We ran harmonic transition-state theory on rev-vdW-DF2 on the reaction CH3* → CH2* + H* on Al-terminated RuAl(100) precovered with 5.6 CH3 per nm² (1.07 nm² cell) (remark: this method missed its lab check on clean surfaces' barriers; the layer rearranges into a higher form than its reference, and a lower one may exist) and found that its log10 of the rate constant of the forward reaction in s⁻¹ at 200 °C is -3.7, its log10 of the rate constant of the forward reaction in s⁻¹ at 300 °C is -0.8 and its log10 of the rate constant of the forward reaction in s⁻¹ at 400 °C is 1.2.
We ran harmonic transition-state theory on rev-vdW-DF2 on *SiH₃Cl → *SiH₂Cl + *H over Mo(111) (remark: this method missed its lab check on barriers; it probably has a faster way to split) and found that its log10 of the rate constant of the forward reaction in s⁻¹ at 200 °C is 12.9, its log10 of the rate constant of the forward reaction in s⁻¹ at 300 °C is 12.9, its log10 of the rate constant of the forward reaction in s⁻¹ at 400 °C is 13.0, its log₁₀(k_−1/s⁻¹), reverse step, per site with θ = 1 for each reacting adsorbate, T = 300 °C is -0.3 and its log10 γ at 300 °C, γ = reaction probability per gas-surface collision is 0.0.
We ran harmonic transition-state theory on rev-vdW-DF2 on the reaction OH* → H* + O* on Sc/Si-terminated ScSi(010) (axes c < a < b) (remark: this method missed its lab check on barriers; the program warned about an electronic state) and found that its log10 of the rate constant of the forward reaction in s⁻¹ at 200 °C is 2.0, its log10 of the rate constant of the forward reaction in s⁻¹ at 300 °C is 3.9, its log10 of the rate constant of the forward reaction in s⁻¹ at 400 °C is 5.3 and its log₁₀(k_−1/s⁻¹), reverse step, per site with θ = 1 for each reacting adsorbate, T = 300 °C is 1.8.
When cleavage of hydrogen from surface-bound CHOH, with COH and H both staying adsorbed, on tetragonal MoSi₂(112) terminated by silicon is calculated with harmonic transition-state theory on optB88-vdW//rev-vdW-DF2 (remark: the same calculation in rev-vdW-DF2 missed its lab check on barriers; the surface itself rearranges), the log10 of the rate constant of the forward reaction in s⁻¹ at 200 °C is 2.5, the log10 of the rate constant of the forward reaction in s⁻¹ at 300 °C is 4.4 and the log10 of the rate constant of the forward reaction in s⁻¹ at 400 °C is 5.7.
We ran harmonic transition-state theory on RPBE//rev-vdW-DF2 on formation of cyclo[CCCH₂CCHCHCHCH]* and H* from cyclo[CCCH₂CHCHCHCHCH]* on the IrAl(110) facet with Al/Ir termination and found that its log10 of the rate constant of the forward reaction in s⁻¹ at 200 °C is -1.5, its log10 of the rate constant of the forward reaction in s⁻¹ at 300 °C is 1.1, its log10 of the rate constant of the forward reaction in s⁻¹ at 400 °C is 2.9 and its log₁₀(k_−1/s⁻¹), reverse step, per site with θ = 1 for each reacting adsorbate, T = 300 °C is 5.5.
When *WO₂I → *WOI + *O over W(110) is calculated with harmonic transition-state theory on optB88-vdW//rev-vdW-DF2 (remark: the same calculation in rev-vdW-DF2 missed its lab check on barriers; the saddle has no imaginary mode on a rigid slab), the log10 of the rate constant of the forward reaction in s⁻¹ at 200 °C is 8.7, the log10 of the rate constant of the forward reaction in s⁻¹ at 300 °C is 9.3, the log10 of the rate constant of the forward reaction in s⁻¹ at 400 °C is 9.8 and the log₁₀(k_−1/s⁻¹), reverse step, per site with θ = 1 for each reacting adsorbate, T = 300 °C is 0.6.
We ran harmonic transition-state theory on r2SCAN+rVV10//rev-vdW-DF2 on Hf(NH₂)* → Hf* + NH₂* on the Hf/N-terminated HfN(100) surface (remark: the same calculation in rev-vdW-DF2 missed its lab check on barriers; the program warned about an electronic state) and found that its log10 of the rate constant of the forward reaction in s⁻¹ at 200 °C is -0.4, its log10 of the rate constant of the forward reaction in s⁻¹ at 300 °C is 1.9, its log10 of the rate constant of the forward reaction in s⁻¹ at 400 °C is 3.5 and its log₁₀(k_−1/s⁻¹), reverse step, per site with θ = 1 for each reacting adsorbate, T = 300 °C is 10.9.
When the reaction Si(CH3)2(N(C(CH3)(NCH3))(CH3))* → Si(CH3)(N(C(CH3)(NCH3))(CH3))* + CH3* on Ni(111) is calculated with harmonic transition-state theory on optB88-vdW//rev-vdW-DF2 (remark: the same calculation in rev-vdW-DF2 missed its lab check on barriers), the log10 of the rate constant of the forward reaction in s⁻¹ at 200 °C is 4.3, the log10 of the rate constant of the forward reaction in s⁻¹ at 300 °C is 5.8, the log10 of the rate constant of the forward reaction in s⁻¹ at 400 °C is 6.8 and the log₁₀(k_−1/s⁻¹), reverse step, per site with θ = 1 for each reacting adsorbate, T = 300 °C is 6.1.
When the reaction Al(CH3CH(CH2)CH3)F* → Al(CH3CH(CH2)CH3)* + F* on Al-terminated γ-TiAl(110) is calculated with harmonic transition-state theory on rev-vdW-DF2 (remark: this method missed its lab check on barriers), the log10 of the rate constant of the forward reaction in s⁻¹ at 200 °C is 8.5, the log10 of the rate constant of the forward reaction in s⁻¹ at 300 °C is 9.2, the log10 of the rate constant of the forward reaction in s⁻¹ at 400 °C is 9.8 and the log₁₀(k_−1/s⁻¹), reverse step, per site with θ = 1 for each reacting adsorbate, T = 300 °C is 11.7.
We ran harmonic transition-state theory on optB88-vdW//rev-vdW-DF2 on loss of one H atom from adsorbed CH₃NCH₂ to the surface, forming CH₃NCH* and H*, on Si-terminated TiSi₂ (C54) (111) (remark: the same calculation in rev-vdW-DF2 missed its lab check on barriers) and found that its log10 of the rate constant of the forward reaction in s⁻¹ at 200 °C is 4.6, its log10 of the rate constant of the forward reaction in s⁻¹ at 300 °C is 6.0, its log10 of the rate constant of the forward reaction in s⁻¹ at 400 °C is 7.1, its log₁₀(k_−1/s⁻¹), reverse step, per site with θ = 1 for each reacting adsorbate, T = 300 °C is 6.6 and its log10 γ at 300 °C, γ = reaction probability per gas-surface collision is 0.0.
When the reaction Ru(CH2CHCHCH)* → Ru* + CH2CHCHCH* on Ru(10-15) is calculated with harmonic transition-state theory on RPBE//rev-vdW-DF2, the log10 of the rate constant of the forward reaction in s⁻¹ at 200 °C is 6.3, the log10 of the rate constant of the forward reaction in s⁻¹ at 300 °C is 7.4, the log10 of the rate constant of the forward reaction in s⁻¹ at 400 °C is 8.2 and the log₁₀(k_−1/s⁻¹), reverse step, per site with θ = 1 for each reacting adsorbate, T = 300 °C is 12.6.
When the reaction MoO2* → MoO* + O* on Mo/N-terminated β-Mo2N(001) is calculated with harmonic transition-state theory on RPBE//rev-vdW-DF2, the log10 of the rate constant of the forward reaction in s⁻¹ at 200 °C is -6.5, the log10 of the rate constant of the forward reaction in s⁻¹ at 300 °C is -3.0, the log10 of the rate constant of the forward reaction in s⁻¹ at 400 °C is -0.6 and the log₁₀(k_−1/s⁻¹), reverse step, per site with θ = 1 for each reacting adsorbate, T = 300 °C is 11.0.
When the surface dissociation step CH₃C(N)NH₂* + * → CH₃C(N)NH* + H* on Al/Co-terminated CoAl(110) is calculated with harmonic transition-state theory on optB88-vdW//rev-vdW-DF2 (remark: the same calculation in rev-vdW-DF2 missed its lab check on barriers), the log10 of the rate constant of the forward reaction in s⁻¹ at 200 °C is 4.5, the log10 of the rate constant of the forward reaction in s⁻¹ at 300 °C is 6.0, the log10 of the rate constant of the forward reaction in s⁻¹ at 400 °C is 7.1 and the log₁₀(k_−1/s⁻¹), reverse step, per site with θ = 1 for each reacting adsorbate, T = 300 °C is 1.8.
When *CH₂ → *CH + *H over Rh(111) is calculated with harmonic transition-state theory on rev-vdW-DF2 (remark: this method missed its lab check on barriers), the log10 of the rate constant of the forward reaction in s⁻¹ at 200 °C is 12.9, the log10 of the rate constant of the forward reaction in s⁻¹ at 300 °C is 13.0, the log10 of the rate constant of the forward reaction in s⁻¹ at 400 °C is 13.0 and the log₁₀(k_−1/s⁻¹), reverse step, per site with θ = 1 for each reacting adsorbate, T = 300 °C is 7.5.
We ran harmonic transition-state theory on r2SCAN+rVV10//rev-vdW-DF2 on the surface reaction SiI₂CH₂CHCH₂(a) → CH₂CHCH₂(a) + SiI₂(a) over Ni-terminated Ni₂Si(100) (δ phase, axes b < a < c) (remark: the same calculation in rev-vdW-DF2 missed its lab check on barriers) and found that its log10 of the rate constant of the forward reaction in s⁻¹ at 200 °C is 2.6, its log10 of the rate constant of the forward reaction in s⁻¹ at 300 °C is 4.4 and its log10 of the rate constant of the forward reaction in s⁻¹ at 400 °C is 5.7.
When *MoOBr₄ → *MoBr₄ + *O on Mo₃Si(110) (Si-terminated) is calculated with harmonic transition-state theory on optB88-vdW//rev-vdW-DF2 (remark: the same calculation in rev-vdW-DF2 missed its lab check on barriers), the log10 of the rate constant of the forward reaction in s⁻¹ at 200 °C is 7.8, the log10 of the rate constant of the forward reaction in s⁻¹ at 300 °C is 8.7, the log10 of the rate constant of the forward reaction in s⁻¹ at 400 °C is 9.3, the log₁₀(k_−1/s⁻¹), reverse step, per site with θ = 1 for each reacting adsorbate, T = 300 °C is 6.5 and the log10 γ at 300 °C, γ = reaction probability per gas-surface collision is 0.0.
When the reaction Co(iPr-amd)* + H* → Co* + HiPr-amd* on Co(0001) (HiPr-amd: N,N'-diisopropylacetamidine, iPr-amd: N,N'-diisopropylacetamidinate) is calculated with harmonic transition-state theory on rev-vdW-DF2 (remark: this method missed its lab check on barriers; the saddle is only one stage's, and another may be higher; DFT didn't follow the whole path), the log10 of the forward rate constant in s⁻¹ at 200 °C, per site at unit coverages is -2.7, the log10 of the forward rate constant in s⁻¹ at 300 °C, per site at unit coverages is 0.1, the log10 of the forward rate constant in s⁻¹ at 400 °C, per site at unit coverages is 2.1 and the log₁₀(k_−1/s⁻¹), reverse step, per site with θ = 1 for each reacting adsorbate, T = 300 °C is 5.8.
When Ti(C₂H₅)I₃* dissociation to TiI₃* + C₂H₅* on Al₃Ti(110)-Al is calculated with harmonic transition-state theory on rev-vdW-DF2 (remark: this method missed its lab check on barriers; the saddle has no imaginary mode on a rigid slab), the log10 of the rate constant of the forward reaction in s⁻¹ at 200 °C is 9.4, the log10 of the rate constant of the forward reaction in s⁻¹ at 300 °C is 10.1, the log10 of the rate constant of the forward reaction in s⁻¹ at 400 °C is 10.6 and the log₁₀(k_−1/s⁻¹), reverse step, per site with θ = 1 for each reacting adsorbate, T = 300 °C is 9.0.
When the reaction H2* → 2 H* on Al-terminated θ-CuAl2(001) is calculated with harmonic transition-state theory on rev-vdW-DF2 (remark: this method missed its lab check on barriers), the log10 of the rate constant of the forward reaction in s⁻¹ at 200 °C is 3.9, the log10 of the rate constant of the forward reaction in s⁻¹ at 300 °C is 4.9, the log10 of the rate constant of the forward reaction in s⁻¹ at 400 °C is 5.5, the log₁₀(k_−1/s⁻¹), reverse step, per site with θ = 1 for each reacting adsorbate, T = 300 °C is 6.6 and the log10 γ at 300 °C, γ = reaction probability per gas-surface collision is -6.4.
When the reaction Ni(EtCp)2* + H* → Ni(EtCp)* + EtCpH* on Al/Ni-terminated NiAl(110) (EtCpH: 1-ethylcyclopentadiene) is calculated with harmonic transition-state theory on r2SCAN+rVV10//rev-vdW-DF2 (remark: the same calculation in rev-vdW-DF2 missed its lab check on barriers; the path may rise further; only an estimate, as no saddle converged), the log10 of the forward rate constant in s⁻¹ at 200 °C, per site at unit coverages is 1.3, the log10 of the forward rate constant in s⁻¹ at 300 °C, per site at unit coverages is 3.5, the log10 of the forward rate constant in s⁻¹ at 400 °C, per site at unit coverages is 5.0 and the log₁₀(k_−1/s⁻¹), reverse step, per site with θ = 1 for each reacting adsorbate, T = 300 °C is -6.3.
When C₂H₄ fragmentation from the adsorbed state to give 2 CH₂* on Si-terminated, (210)-oriented TiSi (cell edges b < c < a) is calculated with harmonic transition-state theory on optB88-vdW//rev-vdW-DF2 (remark: the same calculation in rev-vdW-DF2 missed its lab check on barriers), the log10 of the rate constant of the forward reaction in s⁻¹ at 200 °C is 1.3, the log10 of the rate constant of the forward reaction in s⁻¹ at 300 °C is 3.3, the log10 of the rate constant of the forward reaction in s⁻¹ at 400 °C is 4.7, the log₁₀(k_−1/s⁻¹), reverse step, per site with θ = 1 for each reacting adsorbate, T = 300 °C is -0.1 and the log10 γ at 300 °C, γ = reaction probability per gas-surface collision is -7.2.
We ran harmonic transition-state theory on optB88-vdW//rev-vdW-DF2 on the reaction SiH2I2* → SiHI2* + H* on Si-terminated NbSi2(10-12) (remark: the same calculation in rev-vdW-DF2 missed its lab check on barriers; an adsorbate has partly split; it probably has a faster way to split; no saddle, as the path falls straight to the products; further bonds break past the saddle) and found that its log10 of the rate constant of the forward reaction in s⁻¹ at 200 °C is 10.0, its log10 of the rate constant of the forward reaction in s⁻¹ at 300 °C is 10.5 and its log10 of the rate constant of the forward reaction in s⁻¹ at 400 °C is 10.9.
When CH₃OH* dissociation to CH₃O* + H* on F/Ir(111) with 13.6 F atoms/nm² (1.03 nm² cell) is calculated with harmonic transition-state theory on optB88-vdW//rev-vdW-DF2 (remark: the same calculation in rev-vdW-DF2 missed its lab check on clean surfaces' barriers), the log10 of the rate constant of the forward reaction in s⁻¹ at 200 °C is -3.1, the log10 of the rate constant of the forward reaction in s⁻¹ at 300 °C is -0.1, the log10 of the rate constant of the forward reaction in s⁻¹ at 400 °C is 2.0 and the log₁₀(k_−1/s⁻¹), reverse step, per site with θ = 1 for each reacting adsorbate, T = 300 °C is 8.9.
We ran harmonic transition-state theory on optB88-vdW//rev-vdW-DF2 on cleavage of hydrogen from surface-bound HCHO, with HCO and H both staying adsorbed, on tetragonal WSi₂(112) terminated by silicon (remark: the same calculation in rev-vdW-DF2 missed its lab check on barriers) and found that its log10 of the rate constant of the forward reaction in s⁻¹ at 200 °C is 1.7, its log10 of the rate constant of the forward reaction in s⁻¹ at 300 °C is 3.7, its log10 of the rate constant of the forward reaction in s⁻¹ at 400 °C is 5.1, its log₁₀(k_−1/s⁻¹), reverse step, per site with θ = 1 for each reacting adsorbate, T = 300 °C is 4.5 and its log10 γ at 300 °C, γ = reaction probability per gas-surface collision is 0.0.